First-principles data

At the r2SCAN level, the neutral point defect v_Ga in ScInGa2N4 (space group C2/m, No. 12) (32-site supercell) shows an average outward displacement of the defect's nearest neighbors of 0.172 Å and a largest displacement of a host atom of 0.224 Å. At the r2SCAN level, the neutral point defect v_Ge (site 2 of 5) in Ti5Pt4NiGe5 (space group Cm, No. 8) (45-site supercell) shows an average outward displacement of the defect's nearest neighbors of -0.007 Å and a largest displacement of a host atom of 0.064 Å. According to r2SCAN, the neutral point defect v_Y (4-fold site) in Y5Rh2Pt (space group Fmmm, No. 69) (32-site supercell) has an average outward displacement of the defect's nearest neighbors of 0.134 Å and a largest displacement of a host atom of 0.225 Å. According to r2SCAN, the neutral point defect v_Co in Fe3Co (space group Cmmm, No. 65) (32-site supercell) has an average outward displacement of the defect's nearest neighbors of -0.086 Å and a largest displacement of a host atom of 0.090 Å. According to r2SCAN, a neutral Pt-on-Ni antisite in PtNiF2 (space group R-3m) (36-atom cell) has an average outward displacement of the defect's nearest neighbors of 0.213 Å and a largest displacement of a host atom of 0.215 Å. According to r2SCAN, the neutral point defect v_Ni (next to 3 Ag and 8 In) in PdNi2Ag3In9 (space group P3m1, No. 156) (45-site supercell) has an average outward displacement of the defect's nearest neighbors of -0.021 Å and a largest displacement of a host atom of 0.209 Å. At the r2SCAN level, a neutral In vacancy (4-fold site) in Sr3In7Ga4 (space group P-1) (28-atom cell) (remark: doubtful: the result may have an error that comes from the set-up or the analysis) shows an average outward displacement of the defect's nearest neighbors of -0.073 Å. According to r2SCAN, the neutral point defect Si_C (site 4 of 8) in W3Si5C8 (space group Cm, No. 8) (32-site supercell) has an average outward displacement of the defect's nearest neighbors of 0.301 Å and a largest displacement of a host atom of 0.919 Å. At the r2SCAN level, the neutral point defect v_Ge (9-fold site) in BaPd6Ge4 (space group P-6m2, No. 187) (33-site supercell) shows an average outward displacement of the defect's nearest neighbors of -0.025 Å and a largest displacement of a host atom of 0.042 Å. According to r2SCAN, the neutral point defect v_O (6-fold site) in Sr2NiTaO6 (space group I4/m, No. 87) (40-site supercell) has an average outward displacement of the defect's nearest neighbors of 0.131 Å and a largest displacement of a host atom of 0.217 Å. At the r2SCAN level, the neutral point defect Va_Ti (next to 1 Ge and 4 Si) in Ti2V2GeSi (space group P4mm, No. 99) (24-site supercell) shows an average outward displacement of the defect's nearest neighbors of -0.062 Å and a largest displacement of a host atom of 0.071 Å. According to rVV10, a neutral Se vacancy (site 1 of 4) in In3GaTe2Se2 (space group P3m1) (48-atom cell) has an average outward displacement of the defect's nearest neighbors of -0.501 Å and a largest displacement of a host atom of 0.506 Å. At the r²SCAN+D3(BJ) level, a neutral S vacancy (site 2 of 3) in Pt4S3Te5 (space group P3m1) (36-atom cell) shows an average outward displacement of the defect's nearest neighbors of 0.072 Å and a largest displacement of a host atom of 0.142 Å. According to r2SCAN, a neutral Sb-on-Ga antisite (site 3 of 3) in Ga6AsSb5 (space group C2) (36-atom cell) has an average outward displacement of the defect's nearest neighbors of 0.241 Å and a largest displacement of a host atom of 0.444 Å. According to r2SCAN, the neutral point defect v_Ge (6-fold site) in LaRuGe3 (space group I4mm, No. 107) (25-site supercell) has an average outward displacement of the defect's nearest neighbors of -0.003 Å and a largest displacement of a host atom of 0.096 Å. At the r2SCAN level, the neutral point defect v_Ta (site 1 of 3) in Ta5Nb7 (space group Cmmm, No. 65) (24-site supercell) shows an average outward displacement of the defect's nearest neighbors of -0.035 Å and a largest displacement of a host atom of 0.061 Å.